Formula, Symmetry, System, Method, Result
rhombohedral Ni3PtCa2, R-3m, "neutral interstitial C, supercell of 24 atoms", mBEEF, density of states within about 0.4 eV of the Fermi level 0.641 states/eV per atom
rhombohedral NiSr2Ge, R3m, "Zn-on-Ge substitution, 1 out of 7", GGA-PBEsol, substitution energy 1.2 eV